At the r²SCAN+U level, Cs2CrCl5 (P4/mmm) shows a heat of formation of -1.89 eV atom⁻¹.

According to r²SCAN, HoAgSe₂ (P2₁2₁2₁, no. 19) has a density ρ of 7.28 g cm⁻³ and an energy above the lowest-energy combination of other phases of 9 meV/atom. Experiment gives it a density of 7.17 g/cm³ (orthorhombic, AgErSe2 type, X-ray).

According to r²SCAN+D4, SiH₂F₂ (P2₁/c, no. 14) has a density ρ of 1.71 g cm⁻³ and an energy above the lowest-energy combination of other phases of 24 meV/atom.

At the r²SCAN level, SrCaMnN₃ (Cc, no. 9) shows a magnetic moment of 0.00 μ_B/atom.

At the r²SCAN level, NaAlO2 (Fd-3m) shows a heat of formation of -2.70 eV atom⁻¹. When NaAlO2 (Pna21) is measured, the formation enthalpy is -1136 kJ/mol (298 K).

At the RPBE level, SmMnB2 (Pnma) (compare: mixture) (remark: 4f moments left out) shows a RPBE max. site moment of 2.16 Bohr magnetons.

According to r²SCAN, Ca₂Hf₃Ta₂O₁₃ (P1, no. 1) has a density ρ of 8.38 g cm⁻³, an energy above the lowest-energy combination of other phases of 90 meV/atom and an E_coh of 7.26 eV atom⁻¹.

At the r²SCAN level, Be₂NbN₃ (P6₁, no. 169) shows a V/N of 9.6 Å³/atom.